Computed values

At the r²SCAN+rVV10 level, the Rh_2 cluster on α-cristobalite SiO2(101) (2.4 OSiMe3/nm², 2.4 OH/nm²) (remark: this method missed its lab check; reactions weren't searched for, so a lower one may exist) shows a ΔE (surface-bond-breaking vs lowest-energy intact configuration) of -1.90 eV.